{"compound": "trigonal Mo2 Re1 S6", "space_group": "P3m1, no. 156", "method": "PBE+D3(BJ)", "volume [Å³ per atom]": 17.1}
{"compound": "VSnPtSe6", "space_group": "P3m1", "system": "+1.5% uniaxial strain along [11-20]", "method": "r²SCAN+rVV10", "net moment [μB per atom]": 0.14}
{"compound": "cubic Ir3 Pt1", "space_group": "Pm-3m, no. 221", "method": "rVV10", "Poisson's ratio (Hill average)": 0.278, "longitudinal speed of sound in a polycrystal [km/s]": 4.872, "transverse speed of sound in a polycrystal [km/s]": 2.701, "elastic Debye temperature [K]": 360.4}
{"compound": "orthorhombic Ba1 O6 Sr1 Zr2", "space_group": "Amm2, no. 38", "method": "DFT (LDA)", "calculated smallest direct gap [eV]": 3.456}